Computed values

We ran SCAN on BaAl₂TiO₆ in P4/mmm and found that its hole eff. mass (directional harmonic avg.) is 1.910 m₀.

We ran PBE on BiAsSe₂Te in R3m and found that its hole eff. mass (directional harmonic avg.) is 0.161 m₀.

When Cd₅ZnS₅Se in P3m1 is calculated with PBE, the hole eff. mass (directional harmonic avg.) is 0.400 m₀, the Hill shear modulus is 17.87 GPa, the isotropic Young's modulus in the Voigt–Reuss–Hill (VRH) scheme is 48.18 GPa, the c11 is 75.92 GPa and the c12 is 42.52 GPa.

When ordered In₀.₅Sc₀.₅N in P4̄m2 is calculated with PBE, the hole eff. mass (directional harmonic avg.) is 1.157 m₀, the Hill shear modulus is 42.97 GPa, the isotropic Young's modulus in the Voigt–Reuss–Hill (VRH) scheme is 115.8 GPa, the c11 is 210.2 GPa and the c12 is 65.25 GPa.

When W₂MoO₉ in Cmmm (+1.5% axial strain along [001] at fixed cross-section) is calculated with PBEsol (remark: doubtful: the gap is so narrow that the bands may be inverted), the hole eff. mass (directional harmonic avg.) is 1.881 m₀.

We ran r2SCAN on elpasolite Cs2LiLaCl6 in Fm-3m (remark: doubtful) and found that its hole eff. mass (directional harmonic avg.) is 1.875 m₀.

When Hg₂ZnSe₃ in C2 is calculated with PBE, the hole eff. mass (directional harmonic avg.) is 1.059 m₀, the Hill shear modulus is 9.02 GPa, the isotropic Young's modulus in the Voigt–Reuss–Hill (VRH) scheme is 22.51 GPa, the Poisson's ratio (Voigt–Reuss–Hill average) is 0.247 and the aggregate compressional wave velocity V_P is 1.940 km s⁻¹.

We ran LDA+U on Ba₂ZrTiO₆ in Amm2 (+1% axial strain along [100] at fixed cross-section) and found that its hole eff. mass (directional harmonic avg.) is 1.348 m₀.

When ScIn3O6 in R3 is calculated with PBE (remark: doubtful), the hole eff. mass (directional harmonic avg.) is 2.019 m₀.

We ran PBEsol on ScPtSb in F4̄3m (lattice fixed to that of ScNiSb) and found that its hole eff. mass (directional harmonic avg.) is 0.306 m₀, its Hill shear modulus is 75.26 GPa, its isotropic Young's modulus in the Voigt–Reuss–Hill (VRH) scheme is 203.3 GPa, its c11 is 309.7 GPa and its c12 is 184.7 GPa.

When CdZn₄SSe₄ in R3m is calculated with PBE, the hole eff. mass (directional harmonic avg.) is 0.311 m₀, the Hill shear modulus is 20.43 GPa, the isotropic Young's modulus in the Voigt–Reuss–Hill (VRH) scheme is 54.62 GPa, the c11 is 88.69 GPa and the c12 is 41.06 GPa.

We ran PBEsol on β-silicon nitride (-1.5% isotropic strain within the (101̄0) plane) and found that its hole eff. mass (directional harmonic avg.) is 1.034 m₀, its E_strain is 7.242 meV atom⁻¹ and its half-trace of the in-plane stress tensor (compression negative) is -7.352 GPa.

When ordered Ge₀.₅Si₂.₅N₄ in Pm (+6.75% shear deformation between [010] and [001]) is calculated with PBEsol, the hole eff. mass (directional harmonic avg.) is 1.058 m₀, the E_strain is 13.61 meV atom⁻¹ and the τ is 5.974 GPa.

We ran PBEsol on TiSnSi₂O₈ in C2 (lattice fixed to that of SnSi₂GeO₈) and found that its hole eff. mass (directional harmonic avg.) is 3.240 m₀.

We ran r2SCAN on SrCaCd₄As₄ in C2/m and found that its hole eff. mass (directional harmonic avg.) is 0.133 m₀.

When gamma-copper(I) iodide (-2.25% isotropic strain within the (111) plane) is calculated with PBEsol, the hole eff. mass (directional harmonic avg.) is 0.392 m₀, the E_strain is 7.611 meV atom⁻¹ and the half-trace of the in-plane stress tensor (compression negative) is -2.020 GPa. In the lab, unstrained CuI (F-43m) shows a hole mass of 1.4 m_e (from emission band temperature shift, exciton-electron collision emission).